{"formula": "monoclinic AlNbO4", "sg": "C2/m", "case": "(110) surface, 3.6 Å film", "xc": "hybrid DFT (HSE06)", "ionization potential [eV]": 8.39}
{"formula": "BaLaNO", "sg": "Pca2_1, no. 29", "case": "(100)-oriented surface, 11.1 Å thick film", "xc": "DFT (PBEsol)", "ionization potential [eV]": 2.02}
{"formula": "Ga4AlP3As2", "sg": "R3m", "case": "(11-20) surface, 3.9 Å film", "xc": "r²SCAN+SOC", "ionization potential [eV]": 5.77}
{"formula": "AgHg2AlS4", "sg": "I-42m, no. 121", "case": "(100)-oriented surface, 5.8 Å thick film", "xc": "hybrid DFT (HSE06)", "ionization potential [eV]": 7.01}
{"formula": "Zn3SeTe2", "sg": "Cc, no. 9", "case": "(010)-oriented surface, 12.6 Å thick film", "xc": "DFT (PBEsol)", "ionization potential [eV]": 5.24}
{"formula": "SnGeSiO6", "sg": "P312, no. 149", "case": "(11-20)-oriented surface, 7.2 Å thick film", "xc": "DFT (r2SCAN)", "remark": "doubtful: the cells may differ in a second way, such as a distortion that only some of them made, so their differences needn't come from the stated change", "ionization potential [eV]": 8.01}
{"formula": "Cu2CoBr4", "sg": "I-42m, no. 121", "case": "(101)-oriented surface, 14.8 Å thick film", "xc": "DFT (PBEsol)", "ionization potential [eV]": 5.39}
{"formula": "gamma-H4NBr", "sg": "P4/nmm", "case": "sheet, 2 layers", "xc": "rev-vdW-DF2", "ionization potential [eV]": 7.27}
{"formula": "Cs2IrFCl5", "sg": "I4mm, no. 107", "case": "(100)-oriented surface, 3.6 Å thick film", "xc": "HSE03", "remark": "doubtful: this k-mesh is coarse for a metal", "ionization potential [eV]": 6.60}
{"formula": "InSbSe2", "sg": "R-3m", "case": "(10-10) surface, 7.2 Å film", "xc": "HSE12s", "ionization potential [eV]": 4.85}
{"formula": "GeHfO3", "sg": "R3m, no. 160", "case": "(11-20)-oriented surface, 5.8 Å thick film", "xc": "sX-LDA", "ionization potential [eV]": 6.76}
{"formula": "Rb2PdH4", "sg": "P4_2/mnm, no. 136", "case": "(100)-oriented surface, 5.8 Å thick film", "xc": "BEEF-vdW", "ionization potential [eV]": 4.53}
{"formula": "FrRb2Br3", "sg": "P-3m1", "case": "(10-10) surface, 8.6 Å film", "xc": "DFT (r2SCAN)", "ionization potential [eV]": 5.10}
{"formula": "NaLiCuF6", "sg": "P312, no. 149", "case": "(11-20)-oriented surface, 5.0 Å thick film", "xc": "r²SCAN+D3(BJ)-ATM", "ionization potential [eV]": 8.89}
{"formula": "ordered ZnS0.25Se0.75", "sg": "P3m1, no. 156", "case": "(11-20)-oriented surface, 3.9 Å thick film", "xc": "HISS", "ionization potential [eV]": 7.07}
{"formula": "ScBiS2", "case": "slab model of the (010) surface, ~7 Å thick ({11-20} of the parent hexagonal lattice), outermost Sc replaced by Lu", "xc": "DFT (r2SCAN)", "ionization potential [eV]": 3.76}
{"formula": "PtGeS", "sg": "Pca2_1, no. 29", "case": "(100)-oriented surface, 11.7 Å thick film", "xc": "hybrid DFT (HSE06)", "ionization potential [eV]": 5.17}
{"formula": "Ag2HgGeS3Se", "sg": "Cm", "case": "(010) surface, 11.9 Å film", "xc": "rMS-RPBEl", "ionization potential [eV]": 5.85}
{"formula": "KLaSSe", "sg": "R3m, no. 160", "case": "(11-20)-oriented surface, 4.3 Å thick film", "xc": "r²SCAN+SOC", "ionization potential [eV]": 5.04}
{"formula": "K2HgCl4", "sg": "C2/m, no. 12", "case": "(001)-oriented surface, 13.8 Å thick film", "xc": "hybrid DFT (HSE06)", "ionization potential [eV]": 6.81}
{"formula": "AgIBr2", "sg": "C2/m, no. 12", "case": "(100)-oriented surface, 14.7 Å thick film", "xc": "DFT-LDA", "ionization potential [eV]": 5.83}
{"formula": "Cs2PtF4Cl2", "sg": "I4/mmm", "case": "(100) surface, 10.4 Å film", "xc": "DFT (PBEsol)", "ionization potential [eV]": 6.61}
{"formula": "SrAl2Te4", "sg": "I422, no. 97", "case": "(100)-oriented surface, 8.2 Å thick film", "xc": "TASK", "ionization potential [eV]": 5.97}
{"formula": "vanadium oxydibromide (VOBr2)", "sg": "Immm, no. 71", "case": "nanosheet, 3L", "xc": "r²SCAN+rVV10", "ionization potential [eV]": 6.59}